[r²SCAN] W2ReC3 [R32]: G-modulus = 304 GPa, Young's modulus (Y) = 733 GPa
[r²SCAN] Be2GeO4 [Pmn21]: calculated direct band gap = 4.92 eV
[HSE06, on the structure from r2SCAN] Gd5Ti2TaO14 [P1]: optical dielectric constant = 4.47
[r²SCAN] Hf2SnN MAX phase [P63/mmc]: ρ = 12.24 g/cm3, E_compound − E_competing phases = 65 meV per atom, cohesive energy of the solid = 6.28 eV atom⁻¹, D(EF) = 0.37 per eV per atom
[r²SCAN] HgHf2Zr3Ta2O16 [P1], temperature: 300: κL along c at room temperature (r2SCAN-BTE) = 4.68 W/m-K
[strained cells' stresses (r2SCAN+U)] Ag3Cu8AuO6 [C2/m], temperature: 600, bands: hse06, carriers: electrons, doping: 19: longitudinal modulus used as AMSET input = 100 GPa
[r²SCAN] HoScNi(210) surface [Pnma], treated as non-magnetic: surface energy γ = 1.28 J m-2
[r²SCAN] Ga4BiSb3(110) surface [Pmn21]: surface energy γ = 0.44 J m-2